{"formula": "InHf3C2", "sg": "P6_3/mmc, hexagonal", "xc": "r2SCAN", "bulk modulus [GPa]": 160}
{"formula": "GaCdSbS", "sg": "Pmn2_1, orthorhombic", "xc": "r2SCAN+rVV10", "bulk modulus [GPa]": 58}
{"formula": "HfBa7N6", "sg": "Pbcn, orthorhombic", "xc": "r2SCAN+rVV10", "bulk modulus [GPa]": 59}
{"formula": "shandite-type In2Ni3Se2", "xc": "r2SCAN+rVV10", "bulk modulus [GPa]": 87}